Computed values

substitutional sulfur defect (S_C) near the SiO2-on-SiC interface (4H polytype, (11-20) plane), 2.2 Å into the 4H-SiC from interface 1 by TASK (remark: one site in one model; shallow levels aren't counted) → stable charge state q at EF = EV (4H-SiC) 1 e, stable defect charge in the n-type limit (EF = E_CBM) of 4H-SiC 0.00 e
interstitial carbon near the 4H-SiC(0001)/Al2O3 interface, 3.6 Å into the 4H-SiC from interface 2, the C face, (000-1), of 4H-SiC against Al2O3, bonded to 1 C + 3 Si at charge +2, bonded to 1 C + 3 Si at charge -2 by r2SCAN meta-GGA (remark: one site in one model; shallow levels aren't counted; includes a wider rearrangement of the stack) → stable charge state q at EF = EV (4H-SiC) 2 e, stable defect charge in the n-type limit (EF = E_CBM) of 4H-SiC -2 e